{"compound": "Cu2CdSiS3Se", "space_group": "Cm, #8", "method": "DFT-LDA", "calculated energy band gap [eV]": 1.10}